cesium sodium ruthenium fluoride (Cs2NaRuF6) (Fm-3m); DFT-HSE06; computed band gap Eg 2.72 eV
actinium iron oxide (Ac3FeO6) (Cmc2_1); DFT-HSE06; computed band gap Eg 4.23 eV
lithium yttrium bismuth sulfide (Li3YBi2S6) (C2/m); DFT-HSE06; computed band gap Eg 2.61 eV
Rb2Sn2(NH3) (P2_1/c); DFT-HSE06; computed band gap Eg 1.71 eV
zinc palladium chloride (ZnPdCl6) (P-31c); DFT-HSE06; computed band gap Eg 2.66 eV
Na2Y3(TeO3)4Cl3 (C2/c); DFT-HSE06; computed band gap Eg 4.69 eV
thallium(III) fluoride (Pnma); DFT-HSE06; computed band gap Eg 3.31 eV
Mg(VO)2(PO4)2 (C2); DFT-HSE06; computed band gap Eg 3.63 eV
LaZrSbO6 (P-31c); DFT-HSE06; computed band gap Eg 5.39 eV
sodium cerium neptunium sulfide (Na4Ce3NpS8) (R-3m); DFT-HSE06; computed band gap Eg 1.94 eV
Li2PbTeO6 (R3); DFT-HSE06; computed band gap Eg 2.48 eV
cesium copper zirconium fluoride (Cs2Cu3ZrF12) (P2_1/m); DFT-HSE06; computed band gap Eg 4.14 eV
intermetallic W4Cr3 (P6/mmm); DFT-r2SCAN; computed band gap Eg 0.00 eV
L21 Fe2NbAl; DFT-HSE06; computed band gap Eg 1.18 eV
calcium palladium niobium oxide (Ca2PdNbO6) (P2_1/m); DFT-r2SCAN; computed band gap Eg 0.43 eV
C4H5N3 (Cmc2_1); DFT-HSE06; computed band gap Eg 6.01 eV
cesium actinium sulfide (CsAcS2) (R-3m); DFT-HSE06; computed band gap Eg 3.57 eV
rubidium magnesium tin fluoride (Rb3Mg2SnF9) (P-3m1); DFT-HSE06; computed band gap Eg 5.59 eV
Cu2MnSnTe2S2 (C2); DFT-r2SCAN; computed band gap Eg 0.35 eV
Pa2O4Se (R-3m); DFT-HSE06; computed band gap Eg 1.73 eV
Na3Tm2BiSe6 (C2/m); DFT-HSE06 (remark: 4f levels left out); computed band gap Eg 3.26 eV
LaZn2Ga (Amm2); DFT-r2SCAN; computed band gap Eg 0.00 eV
SiH2Br2 (Fdd2); r²SCAN+rVV10; computed band gap Eg 5.07 eV
Cs2CO3 (Pnma); DFT-HSE06; computed band gap Eg 4.78 eV
CaZnOSe (Cmc2_1); DFT-r2SCAN; computed band gap Eg 2.67 eV
CuBC4N4 (P-43m); DFT-r2SCAN; computed band gap Eg 3.46 eV
rubidium beryllium americium fluoride (RbBeAmF6) (P2_1/m); DFT-HSE06; computed band gap Eg 3.82 eV
tavorite-type lithium nickel fluorosulfate; DFT-HSE06; computed band gap Eg 5.87 eV
lanthanum bismuth arsenide (La3BiAs) (Pnma); r²SCAN+rVV10; computed band gap Eg 0.00 eV
gallium chromium sulfide (GaCr3S5) (P1); DFT-HSE06; computed band gap Eg 1.65 eV
lithium aluminum hexahydride (P2_1/c); DFT-HSE06; computed band gap Eg 4.45 eV
YAsO3 (R-3); DFT-HSE06; computed band gap Eg 5.63 eV